DFT (PBE) gives ordered Al0.5InGa0.5O3 [R3] ((0001)-plane biaxial strain: -4.5%) a strain perpendicular to the (0001) plane of 3.962 %.

DFT (PBEsol) predicts that NbP [P-6m2] (+1% biaxial strain in the (0001) plane) has a strain perpendicular to the (0001) plane of -0.751 %.

PBE+D3(BJ) predicts that Al2NP [R3m] ((0001)-plane biaxial strain: -2%) has a strain perpendicular to the (0001) plane of 1.041 %.

r2SCAN meta-GGA predicts that L11 CuPt [R-3m] ((0001)-plane biaxial strain: -1%) has a strain perpendicular to the (0001) plane of 0.870 %.

DFT (PBEsol) predicts that PbSSeSn [R3m] ((0001)-plane biaxial strain: -2%) has a strain perpendicular to the (0001) plane of 2.210 %.

PBE+D3(BJ) gives 1T-niobium diselenide [P-3m1] ((0001)-plane biaxial strain: -2%) a strain perpendicular to the (0001) plane of 1.096 %.

DFT (PBEsol) predicts that AlB2-type NbB2 [P6/mmm] (+2.4% biaxial strain in the (0001) plane) has a strain perpendicular to the (0001) plane of -1.771 %.

DFT (PBEsol) predicts that ordered Mg0.5Zn0.5O [R3m] ((0001)-plane biaxial strain: -1.2%) has a strain perpendicular to the (0001) plane of 0.907 %.

DFT (PBE) gives Fe3O6Ti [R3] ((0001)-plane biaxial strain: +2%) a strain perpendicular to the (0001) plane of -1.904 %.

PBE+D3(BJ) predicts that ordered WSe1.75Te0.25 [P3m1] ((0001)-plane biaxial strain: -1.5%) has a strain perpendicular to the (0001) plane of 0.608 %.

DFT (PBE) predicts that C3Nb3Y [P-6m2] ((0001)-plane biaxial strain: -3%) has a strain perpendicular to the (0001) plane of 2.411 %.

DFT (PBE) gives C6Si5Ta [P3m1] ((0001)-plane biaxial strain: +1%) a strain perpendicular to the (0001) plane of -0.311 %.

r2SCAN meta-GGA predicts that C4NbTa2W [P-6m2] ((0001)-plane biaxial strain: -1%) has a strain perpendicular to the (0001) plane of 0.352 %.

DFT (PBEsol) predicts that wurtzite zinc(II) selenide ((0001)-plane biaxial strain: +2%) has a strain perpendicular to the (0001) plane of -1.199 %.

DFT (PBEsol) predicts that AlInO3 [R3c] ((0001)-plane biaxial strain: +2%) has a strain perpendicular to the (0001) plane of -1.421 %.

rev-vdW-DF2 predicts that NbWSe2Te2 [P3m1] (+3% biaxial strain in the (0001) plane) has a strain perpendicular to the (0001) plane of -1.415 %.

DFT (PBE) predicts that Ba2BiO6Ta [R-3] ((0001)-plane biaxial strain: -1%) has a strain perpendicular to the (0001) plane of 1.034 %.

DFT (PBEsol) predicts that ordered Hg0.8Zn0.2Se [R3m] ((0001)-plane biaxial strain: -0.5%) has a strain perpendicular to the (0001) plane of 0.434 %.

DFT (PBE) predicts that Hf2Zr2N3 [R3m] (-0.8% biaxial strain in the (0001) plane) has a strain perpendicular to the (0001) plane of 0.491 %.

PBE+D3(BJ) gives 1T-titanium diselenide ((0001)-plane biaxial strain: -0.8%) a strain perpendicular to the (0001) plane of 0.435 %.

DFT (PBE) predicts that ordered Zn0.5Cd0.5Te [R3m] ((0001)-plane biaxial strain: +2.25%) has a strain perpendicular to the (0001) plane of -1.438 %.

r2SCAN meta-GGA predicts that Al2C4Nb3Ti3 [P-3m1] ((0001)-plane biaxial strain: +1%) has a strain perpendicular to the (0001) plane of -0.588 %.

r2SCAN+D3(BJ) predicts that ordered WSnS2.5Te1.5 [P3m1] ((0001)-plane biaxial strain: +1%) has a strain perpendicular to the (0001) plane of -0.482 %.

DFT (PBE) predicts that WRh3 [P63/mmc] (-2% biaxial strain in the (0001) plane) has a strain perpendicular to the (0001) plane of 1.413 %.